Computed values

DFT-HSE06 run on (1 0 0)-oriented LaCu2P2 surface (P4/nmm, No. 129), 6.3 Å film finished: density of states within about 0.2 eV of the Fermi level = 0.288 states/eV per atom
DFT-r2SCAN run on (10-10)-oriented Mg2Ni3As surface (P63/mmc, No. 194), 8.6 Å film finished: surface energy = 1.60 J/m2
DFT-PBEsol run on Pt3Pd7 (C2/m), (100) surface, 13.7 Å film finished: density of states within about 0.2 eV of the Fermi level = 1.967 states/eV per atom
DFT-HSE06 run on (1 0 0)-oriented BaPd2Ag4 surface (I4/mmm, No. 139), 3.5 Å film finished: density of states within about 0.2 eV of the Fermi level = 0.459 states/eV per atom